DFT results

## Ta4VC5 (I4/m)
DFT (r2SCAN) results
E_f: -0.65 eV per atom

## Nd4As3Se (I4/mmm)
r²SCAN+rVV10 results
E_f: -1.94 eV per atom

## ordered Ga₀.₂₅Al₀.₇₅As (P6₃mc)
hybrid DFT (HSE06) results
E_f: -0.56 eV per atom

## Pa₂ZrN₃ (Immm)
DFT (r2SCAN) results
E_f: -1.47 eV per atom

## Ir3Be2Si (P-3m1)
DFT (r2SCAN) results
E_f: -0.75 eV per atom

## LuGaAs₂ (P3m1)
r²SCAN+rVV10 results
E_f: -0.79 eV per atom

## SrCu2SiSe4 (I222)
r²SCANh results
E_f: -0.90 eV per atom

## Zr₃GaN (Cmcm)
DFT (r2SCAN) results
E_f: -1.19 eV per atom

## Ce₃Si₃N (Cmcm)
DFT (r2SCAN) results
E_f: -0.87 eV per atom

## Mg5Ge2Te2 (Cmce)
DFT (r2SCAN) results
E_f: -0.48 eV per atom

## Ti₃VIr₂O (Fd-3m)
DFT (r2SCAN) results
E_f: -1.36 eV per atom

## V₂W₄O₁₇ (C2/m)
DFT (r2SCAN) results
E_f: -2.22 eV per atom